{"compound": "Hf2 K1 La1 O6", "space_group": "Fm-3m", "method": "AM05", "me* [m0]": 3.23}
{"compound": "In2Ga2SSe3", "space_group": "R3m", "method": "revPBE+D3(BJ)", "me* [m0]": 0.11}
{"compound": "ordered Ge0.5Si2.5N4", "space_group": "I-4", "system": "-1% biaxial strain in the (110) plane", "method": "PBEsol", "me* [m0]": 0.62}
{"compound": "Ba1 O6 Pb1 Sn2", "space_group": "P4/mmm", "system": "-0.5% uniaxial strain along [001]", "method": "r2SCAN", "me* [m0]": 0.25}
{"compound": "ordered Mg0.125Hg0.375Zn0.5S", "space_group": "Pm", "system": "+2.25% uniaxial strain along [100]", "method": "PBEsol", "me* [m0]": 0.11}
{"compound": "GeSiS4", "space_group": "I-4", "method": "LAK", "me* [m0]": 1.06}
{"compound": "ordered In0.5Ga0.5AlO3", "space_group": "R3", "system": "+2% biaxial strain in the (0001) plane, other dimensions held", "method": "PBE", "me* [m0]": 0.26}
{"compound": "SiGe2N4", "space_group": "P21/m", "system": "+6.75% shear strain between [001] and [010]", "method": "PBE+D3", "me* [m0]": 0.35}
{"compound": "Cd3ZnS4", "space_group": "Pm", "system": "-1% biaxial strain in the (001) plane", "method": "PBEsol", "me* [m0]": 0.13}
{"compound": "Pb2ZrTiO6", "space_group": "P4/mmm", "system": "started as P4/mmm", "method": "PBEsol", "me* [m0]": 0.27}
{"compound": "Al1 As1 B1 Sb1", "space_group": "R3m", "method": "PBE+SOC", "me* [m0]": 0.33}
{"compound": "Fe1 I1 P1", "space_group": "Pmn21", "method": "PBEsol+U", "me* [m0]": 1.24}
{"compound": "Ba1 O6 Pb1 Zr2", "space_group": "Amm2", "system": "-3% biaxial strain in the (100) plane, other dimensions held", "method": "PBEsol", "me* [m0]": 0.70}
{"compound": "vacancy-ordered double perovskite Cs2SnCl6", "space_group": "Fm-3m", "system": "+0.8% uniaxial strain along [001]", "method": "LDA", "me* [m0]": 0.43}
{"compound": "MgGeO3", "space_group": "C2/m", "system": "+2% biaxial strain in the (001) plane", "method": "revPBE+D3(BJ)", "me* [m0]": 0.36}
{"compound": "Br1 S1 Sb1", "space_group": "Pnma", "system": "+1% biaxial strain in the (010) plane", "method": "PBE+D3", "me* [m0]": 0.37}
{"compound": "Cs3TaNb2O9", "space_group": "Cmmm", "method": "PBEsol", "me* [m0]": 0.39}
{"compound": "zinc-blende AlAs", "space_group": "F-43m", "system": "-1.5% uniaxial strain along [111]", "method": "PBEsol", "remark": "doubtful: the result may have an error that comes from the set-up or the analysis", "me* [m0]": 0.31, "measured": "unstrained AlAs (F-43m): electron mass = 0.71 m_e (low temperature)"}
{"compound": "H4 N2 Se1 Zn1", "space_group": "P21", "system": "on the lattice of ZnN2H4Te", "method": "PBEsol", "me* [m0]": 0.38}
{"compound": "Ca2 O9 Sr1 Ti3", "space_group": "Amm2", "method": "PBEsol+U", "me* [m0]": 0.73}
{"compound": "ZrSiO4", "space_group": "F-43m", "system": "at 5 GPa", "method": "PBE+SOC", "me* [m0]": 0.67}
{"compound": "ordered Sn0.5Si0.5S2", "space_group": "C2", "method": "SCAN", "me* [m0]": 0.73}
{"compound": "matlockite-type BaFCl", "space_group": "P4/nmm", "system": "at 1.5 GPa", "method": "PBEsol", "me* [m0]": 0.53}
{"compound": "O10 Ta3 V1", "space_group": "Pm", "method": "LAK", "remark": "doubtful", "me* [m0]": 2.93}